First-principles data

Crystal; Symmetry; Case; Functional; Remark; Result
tetragonal RhGa₄; P4̄2₁c, tetragonal; (001) surface, 9.7 Å thick film; DFT (PBEsol); doubtful; mean density of states in a window of roughly ±0.2 eV centred on E_F 0.281 states/eV per atom
orthorhombic RuCoCu₂Al₅; Imm2, orthorhombic; (010) surface, 18.5 Å thick film; DFT (PBEsol); -; "mean density of states in a window of roughly ±0.2 eV centred on E_F 0.621 states/eV per atom; spin polarization around the Fermi energy -8.32 %; maximum spin magnetic moment on a single atom 0.993 μ_B"
Ta4FeRh; P4/mcc; (101) surface, 7.8 Å film; optB86b-vdW; -; mean density of states in a window of roughly ±0.2 eV centred on E_F 1.124 states/eV per atom
rhombohedral BaNiGa₂; R3̄m, rhombohedral; (101̄0) surface, 7.2 Å thick film; r2SCAN meta-GGA; -; mean density of states in a window of roughly ±0.2 eV centred on E_F 0.750 states/eV per atom
tetragonal CaPt₂GaSi; P4/nmm, tetragonal; -; HSE06 hybrid DFT; -; mean density of states in a window of roughly ±0.2 eV centred on E_F 0.451 states/eV per atom
orthorhombic YFeO3; Pnma; (100) surface, 8.3 Å film; DFT (PBEsol); -; "mean density of states in a window of roughly ±0.2 eV centred on E_F 0.468 states/eV per atom; spin polarization around the Fermi energy -67.38 %; maximum spin magnetic moment on a single atom 2.874 μ_B"
CuAuSn; I4/mmm; (100) surface, 8.2 Å film; HSE06 hybrid DFT; doubtful; mean density of states in a window of roughly ±0.2 eV centred on E_F 0.289 states/eV per atom
monoclinic 1T'-tungsten telluride; -; two-dimensional structure, 4L; r²SCAN+D3(BJ); -; mean density of states in a window of roughly ±0.2 eV centred on E_F 0.157 states/eV per atom
MgIn2; Cm; (010) surface, 6.7 Å film; r2SCAN meta-GGA; -; mean density of states in a window of roughly ±0.2 eV centred on E_F 0.353 states/eV per atom
Ni4Cu5; I4/mmm; -; r2SCAN meta-GGA; -; "mean density of states in a window of roughly ±0.2 eV centred on E_F 0.767 states/eV per atom; spin polarization around the Fermi energy -54.55 %; maximum spin magnetic moment on a single atom 0.472 μ_B"
tetragonal TiRu₅Al₄; P4/mmm, tetragonal; (110) surface, 4.2 Å thick film; HISS; -; mean density of states in a window of roughly ±0.2 eV centred on E_F 0.479 states/eV per atom
tetragonal MoAl; P4/nmm, tetragonal; -; LDA+SOC; -; "mean density of states in a window of roughly ±0.2 eV centred on E_F 0.492 states/eV per atom; Fermi velocity averaged over the Fermi surface 4.193 10⁵ m/s"
HfPd2Ag; P4/mmm; (110) surface, 12.0 Å film; HSE12s; -; mean density of states in a window of roughly ±0.2 eV centred on E_F 0.344 states/eV per atom
tetragonal VW₃Cr₄; P4/mmm, tetragonal; -; HSE06 hybrid DFT; -; mean density of states in a window of roughly ±0.2 eV centred on E_F 0.473 states/eV per atom
rhombohedral Ru₂Ni₃Cu₂; R3̄m, rhombohedral; (112̄0) surface, 3.9 Å thick film; r2SCAN meta-GGA; -; "mean density of states in a window of roughly ±0.2 eV centred on E_F 0.874 states/eV per atom; spin polarization around the Fermi energy -39.94 %; maximum spin magnetic moment on a single atom 0.933 μ_B"
orthorhombic TiVO₄; Pmma, orthorhombic; (100) surface, 5.7 Å thick film; DFT (PBEsol); -; "mean density of states in a window of roughly ±0.2 eV centred on E_F 0.188 states/eV per atom; spin polarization around the Fermi energy 73.02 %"